Ca<sub>5</sub>Zr<sub>3</sub>F<sub>22</sub> (space group P2<sub>1</sub>2<sub>1</sub>2) | r2SCAN | frequency of the highest polar LO mode 604 cm-1